First-principles data

| Formula | Space group | Functional | Remark | Volume [Å3/atom] |
|---|---|---|---|---|
| Ni₇PtAl₄ | Pm | PBEsol | - | 11.7 |
| Mn₄Ga₄Al₃In | Imm2 | r2SCAN | doubtful | 17.0 |